Computed values

crystal, symmetry, case, functional, remark, result
one Mg atom on suspended single-layer 1H-WSe2 with one O substituting for Se on the upper side, -, -, HSE06+rVV10 on r2SCAN+rVV10 geometries, not checked against measurements, "out-of-plane diffusion barrier across the sheet from the top side, from the landing site 4.63 eV; Ea for penetration of the sheet from below, from the landing site 4.05 eV"
(20-25)/(20-25) symmetric tilt interface with common [1-210] axis between two grains of hcp Ru, -, -, r2SCAN, -, radius of the largest sphere that contains no nucleus 2.08 Å
gaseous S2F10⁺, -, "doublet, cation of: disulfur decafluoride", ωB97X-D3(BJ), -, lowest Hirshfeld (stockholder) charge at any one fluorine centre -0.03 e; most positive F net atomic charge by Hirshfeld partitioning 0.02 e; q_Hirshfeld per S atom 0.60 e; min. Hirshfeld spin on one F atom 0.00; highest F Hirshfeld spin population 0.07; integrated spin density on each S atom (Hirshfeld partitioning) 0.23
H-passivated Ge(100)-2×1 with each dimer atom bonded to one H, -, "reaction Ge-H* + GeCl4 → Ge-GeCl3* + HCl, 1.28 nm² cell", ωB97M-V//r2SCAN+rVV10, not checked against measurements, E(separated products) − E(separated reactants) -0.52 eV
"NH2/H-terminated AlN(10-10) (one NH2 per surface Al, one H per surface N)", -, "reaction N-AlMe(OiPr)* + NH2 → N-AlMe(OCMe2)* + NH3 (hydrogen abstraction by a radical; following N-H* + AlMe2(OiPr) → N-AlMe(OiPr)* + CH4; the grafted Al is bonded to one N and one NH2 of the surface), 0.93 nm² cell", r2SCAN+rVV10, -, ZPE contribution to ΔE_rxn (separated products relative to separated reactants) 0.03 eV
P-doped amorphous SiO2 (PSG) with eight Si atoms for every P atom (simulation cell Si32P4O74), -, "reaction P=O + H2O → P(OH)-OH of one molecule with one P=O bond, at one 1.45 Å bond picked for a low transition state, with the attacked P bonded to 4 O, and the double bond's O to 1 P, at the transition state", r2SCAN+rVV10, the glass is a bond-switching model, q_Bader(attacked P) 3.72 e; atoms-in-molecules (AIM) charge of the double bond's oxygen -1.42 e; Bader effective charge of the O atom originating from the molecule -1.29 e; Bader charge on the transferred H atom 0.63 e
isolated neutral Ar–Tc diatomic system, -, "lowest electronic state found, head-on collision, by centre-of-mass energy", scalar-relativistic CCSD(T), not checked against measurements, r_min(E = 1 eV) 2.358 Å; r_min(E = 3 eV) 1.996 Å; r_min(E = 10 eV) 1.637 Å; r_min(E = 30 eV) 1.344 Å; r_min(E = 100 eV) 1.042 Å; r_min(E = 300 eV) 0.806 Å
wurtzite CdS, P63mc, As on Cd's site, r2SCAN+rVV10 with HSE06 band edges, -, zero-phonon energy for hole capture at a centre of charge 0 1.87 eV; structural relaxation energy after a defect of charge 0 captures a hole 0.92 eV; average phonon energy ⟨ħω⟩ for hole trapping at a defect of charge 0 18 meV; lower-bound estimate of the Huang–Rhys parameter S for hole trapping in charge state 0 51.2; classical NMP hole-capture barrier (initial charge state 0) 0.25 eV; full width at half maximum of the emission band at 300 K for hole capture at charge 0 0.52 eV
layered hexagonal (held flat) Al0.75Sc0.25N with Ga on 16.7% of the cation sites, -, "clamped to the wurtzite phase's (0001) plane at -1% biaxial strain, one quasi-random Al28Sc12Ga8N48 cell", r2SCAN+rVV10, -, "cell volume divided by the number of cation sites 20.43 Å^3; axial ratio 1.446; average in-plane stress (positive = tensile, negative = compressive) -33.7 GPa"
bare Mo(110), -, "C atom (in C8H10O2Ru; bonded to 3 C and Ru; one of 2 alike) of reacted tricarbonyl(2,3-dimethylbutadiene)ruthenium (split into C8H10O2Ru (on Mo) and CO (on Mo)), coverage 0.89 per nm²", RPBE ΔSCF on r2SCAN+rVV10 geometries, "its lab check passed, but had no case like this; other products may be lower; a charge-transfer final state, so the main line may lie higher", "C 1s binding energy (referenced to the Fermi level, calibrated to one measured line) 284.73 eV"
amorphous InGaZnO4 (cooled at 3 K/ps), -, "Zn atom (bonded to 4 O; 3.46 Å from the defect) at an O vacancy (charge +2; the missing O was bonded to 2 In and 1 Zn; nearest metals In at 2.2 Å, Zn at 2.5 Å, Ga at 2.9 Å, In at 3.4 Å and Zn at 3.5 Å)", LAK on r2SCAN geometries, such values missed their lab check; a learned potential made the glass, C_Q (e²qQ/h) of ⁶⁷Zn -29.4 MHz
amorphous In-Ga-Zn-O (In:Ga:Zn = 2:1:1), -, "O atom (bonded to 3 In and 1 Ga; 3.62 Å from the defect) at an O vacancy holding one H (charge -1; as H on metal; the missing O was bonded to 2 In and 1 Ga; nearest metals Ga at 1.5 Å, In at 1.7 Å, In at 2.3 Å, Ga at 3.8 Å and In at 3.9 Å)", r2SCAN, "not checked against measurements; a learned potential made the glass; metals trap two of the electrons, and in HSE06 such forms are almost never as stable as charge +1; without the cell's charged background, about 0.2 eV higher per unit of positive charge; with the core hole its sign may differ", O 1s BE shift (initial state only) vs. mean O BE of the defect-free film -0.41 eV; initial-state oxygen 1s core-electron binding energy minus that of the same atom without the defect -0.05 eV
"Si(100)-(2×1), with one OH and one H on each dimer, and every OH on the same side of the row", -, "reaction O-H* + O-Hf(NEtMe)3* → (O)2Hf(NEtMe)2* + HNEtMe (later ligand exchange; following O-H* + Hf(NEtMe)4 → O-Hf(NEtMe)3* + HNEtMe; the grafted Hf is bonded to one O of the surface), 1.18 nm² cell", r2SCAN+rVV10, this method missed its lab check on barriers; may be largely strain, "activation energy barrier (Ea) 0.18 eV; ΔE‡_rev (adsorbed products) 1.16 eV; overall reaction barrier, maximum energy rise from any state to a subsequent state, including product desorption 0.95 eV"
clean CoSi2(111) surface with Si–Co–Si trilayer termination, -, "O atom (bonded to C and Si, and to Si of the surface; one of 3 alike) of intact adsorbed Si(OEt)4, coverage 0.91 per nm²", r2SCAN+rVV10, -, interatomic distance between bonded O and C atoms 1.47 Å; interatomic distance between bonded O and Si atoms 1.87 Å; O(adsorbate)-Si(surface) bond distance 1.80 Å; z − z(top heavy atom of the adsorbate-free surface) 1.7 Å
the reaction acac* + HCOOH* → Hacac* + HCOO* on Co(0001), -, "Hacac: acetylacetone (enol), acac: acetylacetonate", harmonic transition-state theory on r2SCAN+rVV10//rev-vdW-DF2, the same calculation in rev-vdW-DF2 missed its lab check on barriers, "lg(kf/s⁻¹) at 200 °C, site-normalised, unit coverages 7.0; lg(kf/s⁻¹) at 300 °C, site-normalised, unit coverages 7.9; lg(kf/s⁻¹) at 400 °C, site-normalised, unit coverages 8.5; base-10 logarithm of the per-site reverse rate constant in s⁻¹ at 300 °C and unit coverages 8.7"
fluorosilicate glass (SiOF) with 7% F (modelled as Si36F8O68), -, "reaction Si-F + HF → Si-F + HF of one molecule with one Si-F bond, at one 1.59 Å bond picked as typical, with the attacked Si bonded to 1 F and 3 O, and the leaving F to 1 Si", r2SCAN+rVV10, "this method missed its lab check on reaction energies; the glass is a bond-switching model; an exchange, so it measures only a rearrangement of the glass", "ΔE_rxn (vs. free molecule + empty glass, by-product removed to the gas phase, negative = favourable) 0.00 eV"
SiCl4 adsorbed on bare InAs(110), -, "coverage 0.64 per nm², reacted: split into SiCl3 (on As) and Cl (on In), 1 Si-Cl bond opened", ωB97M-V//r2SCAN+rVV10, the same calculation in r2SCAN+rVV10 missed its lab check; other products may be lower, reactive adsorption energy E_ads vs. gas-phase adsorbate (more negative = stronger binding) -1.36 eV
"4H-SiC(0001), with one H on each top Si atom, after adsorbing 1.0 HCl per nm²", -, "reaction HCl(g) → HCl(surface, split or whole), 0.98 nm² cell", r2SCAN+rVV10, "this method missed its lab check on metals; a rebuilt layer, which a real surface needn't reach; on the hexagonally stacked one of this polytype's two terraces", mean energy change of the reaction on going from zero to this coverage 0.36 eV
In3AlAs4, P-43m, "B on As's site, an ordered alloy", DD-RSH-CAM, -, FWHM at 300 K of the luminescence from electron capture by a centre of charge -1 0.27 eV
splitting of surface-bound SiCl3OCH(CH2N(CH3)2)(CH3) into surface-bound SiCl2OCH(CH2N(CH3)2)(CH3) and one Cl adatom on the NiSi2(111) slab terminated by silicon, -, -, harmonic transition-state theory on RPBE//rev-vdW-DF2, -, base-10 logarithm of the per-site reverse rate constant in s⁻¹ at 300 °C and unit coverages -1.4; log10 of the reactive uptake coefficient per gas-surface collision at T = 300 °C -18.7
a-HfO2 with a surface OH coverage of 6.7 per nm², -, "reaction O-H* + HfCp2Cl2 → O-Hf(C5H5)2Cl* + HCl (HfCp2Cl2 = dichlorobis(cyclopentadienyl)hafnium) at a full inhibitor layer of butanethiol (bound by BuSH + OH* → C4H9S* + H2O; 3.3 per nm²), 1.19 nm² cell", HSE06-D3(BJ)//r2SCAN+rVV10, "not checked against measurements; a surface atom is drawn up, over an unknown barrier; one patch of a glass that a learned potential made", E(separated products) − E(separated reactants) 1.16 eV
the intermediate in the aqueous cleavage of the Si-N bond of Si(NHSiH3)3-NH2 (a cluster model of silicon nitride) by HF2⁻, -, "3 further explicit waters, etchant at 1 mol/L, associative path; at this point: adduct", ωB97M-V/SMD//B3LYP-D4, -, Si-N Wiberg bond order (bond to the leaving group) 0.45; q_IAO(central Si) 1.74 e; q_IAO(leaving N) -0.77 e; Wiberg bond order of the new Si–F bond 0.43
HF adsorbed on a β-Si3N4(10-10) surface terminated with 4.5 NH2 nm⁻² and 4.5 NH nm⁻², -, "coverage 0.76 per nm², intact", ωB97M-V//r2SCAN+rVV10, not checked against measurements, "adsorption energy, defined as E(adsorbate/surface) − E(surface) − E(free adsorbate) -0.73 eV"
m-zirconium(IV) oxide, -, "Hf–vacancy complex (Hf_Zr–V_Zr), in the lowest form on its migration path", HSE06, a rival form or path lies close; not checked against measurements, "P_min (q = -4, EF at VBM), lowest principal value of the elastic dipole tensor Pij (P > 0 for expansion) -1.6 eV; second-largest principal value of the elastic dipole tensor Pij at q = -4 with the Fermi level at the valence band edge (positive sign for expansion) 9.3 eV; most positive principal value of the elastic dipole tensor for charge state -4, Fermi level pinned at the VBM (positive for an expansive defect) 20.9 eV"
"free-standing wz-GaN(11-20) (bulk space group P6_3mc, thickness of 8 cation layers)", -, bare, one-shot HSE06 on r2SCAN+rVV10 orbitals and geometries, this method missed its lab check; the k-mesh can miss a band edge, ionisation energy I from bulk Ev (mean of top and bottom faces) 6.66 eV
zinc monoxide (ZnO), -, "Ru replacing Zn, in its lowest form at each charge", HSE06, not checked against measurements, "P_min (q = +1, EF at VBM), lowest principal value of the elastic dipole tensor Pij (P > 0 for expansion) 6.4 eV; second-largest principal value of the elastic dipole tensor Pij at q = +1 with the Fermi level at the valence band edge (positive sign for expansion) 7.7 eV; most positive principal value of the elastic dipole tensor for charge state +1, Fermi level pinned at the VBM (positive for an expansive defect) 7.7 eV"
amorphous In-Ga-Zn-O (In:Ga:Zn = 1:2:1), -, "In atom (bonded to 5 O; 2.83 Å from the defect) at interstitial H (charge -1; as H on metal; nearest metals Ga at 1.5 Å, Ga at 2.7 Å, In at 2.8 Å, Ga at 3.0 Å and Ga at 3.0 Å)", r2SCAN, "not checked against measurements; a learned potential made the glass; usually not the lowest form at this charge; includes a lasting rearrangement of the glass; without the cell's charged background, about 0.2 eV higher per unit of positive charge; with the core hole its sign may differ", In 1s BE shift (initial state only) vs. mean In BE of the defect-free film 0.30 eV; initial-state indium 1s core-electron binding energy minus that of the same atom without the defect 0.19 eV
aqueous [TeCl5]⁻ ion, -, "square pyramidal, singlet", B3LYP-D4/C-PCM with 12 explicit outer waters, -, average Te–Cl bond length 2.527 Å; no. of H-bonds donated to outer H₂O 0.00; number of H-bonds accepted from outer-shell waters 4
an isolated pair of neutral Na and Hf atoms, -, "lowest electronic state found, relative to the separate atoms", scalar-relativistic LDA, not checked against measurements, interaction energy at a separation of 0.25 Å 7554.8 eV; interaction energy at a separation of 0.3 Å 4835.9 eV; interaction energy at a separation of 0.35 Å 3199.8 eV; interaction energy at a separation of 0.4 Å 2205.6 eV; interaction energy at a separation of 0.45 Å 1570.7 eV; interaction energy at a separation of 0.5 Å 1141.3 eV
alpha-aluminum(III) oxide, -, "P replacing O, net spin 0 μB at charge +3 and 1 μB at charge +2, in a metastable form at charge +2", r2SCAN, it has rearranged away from the named sites; one charge is never the lowest (negative U); this method missed its lab check, trap level Et − Ev (2+/3+) 3.73 eV; trap depth Ec − Et (2+/3+) 3.42 eV
gas-phase reaction HfCpCl3 + SiH3NHSiH3 → Hf(N(SiH3)2)CpCl2 + HCl, -, second reactant: a molecular model of an imide bridge; surface modeled: silicon nitride, r2SCAN-D4//ωB97X-D3(BJ), not checked against measurements; the saddle lies below the separated products, activation enthalpy at 298 K relative to the separated reactants on the singlet surface 64.1 kJ/mol
gaseous HfCl2(OiPr)⁺, -, "singlet, cation of: dichloro(isopropoxo)hafnium", ωB97X-D3(BJ), -, zero-point vibrational energy (ZPVE) 2.756 eV